DFT results

Formula	Symmetry	Functional	Remark	Formation energy [eV per atom]	measured
AlIn3Ge2S2	C2	MACE-MPA-0 (machine-learned potential)	-	-0.27	-
Ta3W5	I-4m2	r²SCAN	-	-0.09	-
ZrTiCl6	Fm-3m	GGA-PBEsol	not the ground state	-1.65	-
chalcopyrite zinc silicon arsenide	-	PET-OMAD-S (machine-learned potential)	-	-0.17	formation enthalpy -92.9 kJ/mol, or -0.241 eV/atom
Ag2CuSnS4	Fmm2	BEEF-vdW	-	-0.26	-
Sr3CaGe4	Cm	r²SCAN	-	-0.72	-
MoRh2	Cmcm	MACE-MPA-0 (machine-learned potential)	-	-0.23	-
CaMgIn2I6	Pm	r2SCAN+rVV10	-	-1.32	-